{"compound": "the aqueous cleavage of the Hf-O bond of Hf(OH)3-OHf(OH)3 (a cluster model of HfO2) by HF with H3O⁺", "system": "3 further explicit waters, etchant at 1 mol/L, its parts already together, a path on which the metal first binds the new group", "method": "r2SCAN-D4/SMD//B3LYP-D4", "remark": "this method missed its lab check; the change with temperature is unreliable; the metal has fewer neighbors than in many solids, so may react far more easily than its film; the metal may hold too few waters; ωB97M-V's barriers on metals are below measured ones; forms with a further bridge, which can be much lower, were left out", "base-10 logarithm of the per-bond Eyring rate in s⁻¹ at 80 °C and a pre-associated etchant concentration of 1 mol L⁻¹": 5.5}
{"compound": "the aqueous cleavage of the Si-N bond of Si(OH)2F-NHSiH3 (a cluster model of silicon nitride) by HF2⁻ with NH4⁺", "system": "3 further explicit waters, etchant at 1 mol/L, its parts already together, associative path", "method": "LC-ωPBE-D3(BJ)/SMD//B3LYP-D4", "remark": "this method missed its lab check; the change with temperature is unreliable; ωB97M-V's Si-N barriers are far below those from measured etch rates", "base-10 logarithm of the per-bond Eyring rate in s⁻¹ at 80 °C and a pre-associated etchant concentration of 1 mol L⁻¹": 4.3}
{"compound": "acid hydrolysis of the Ga–N bond in the GaN cluster model Ga(OH)F(H2O)-NHGa(OH)2(H2O) by aqueous H3O⁺", "system": "3 extra explicit H2O, [etchant] = 1 M, hydrolysis pathway", "method": "ωB97M-V/C-PCM//B3LYP-D4", "remark": "this method missed its lab check; the change with temperature is unreliable; the metal has fewer neighbors than in many solids, so may react far more easily than its film; the metal may hold too few waters; ωB97M-V's barriers on metals are below measured ones; forms with a further bridge, which can be much lower, were left out", "log10 of the per-bond transition state theory rate in s⁻¹ at 80 °C in 1 M etchant": 3.5, "log10 of the per-bond transition state theory rate in s⁻¹ at 160 °C in 1 M etchant": 5.4}
{"compound": "acid hydrolysis of the Si–Ge bond in the SiGe cluster model SiH2(OH)-GeH3 by aqueous H3O⁺", "system": "extra explicit H2O: 3, etchant: 1 mol/L, pathway: direct, no adduct", "method": "LC-ωPBE-D3(BJ)/SMD//B3LYP-D4", "remark": "this method missed its lab check; the change with temperature is unreliable; probably too high, as the hydronium must stay beside the bond; ωB97M-V's barriers for Ge and SiGe are far above those from measured etch rates", "log10 of the per-bond transition state theory rate in s⁻¹ at 80 °C in 1 M etchant": -10.8, "log10 of the per-bond transition state theory rate in s⁻¹ at 160 °C in 1 M etchant": -8.3}